Task: estimate the r²SCAN result for tetragonal Sc2CuAg (P4/mmm, no. 123).
Answer: real part of the relative permittivity at 633 nm -3.4 and imaginary part of the dielectric function at 633 nm 7.3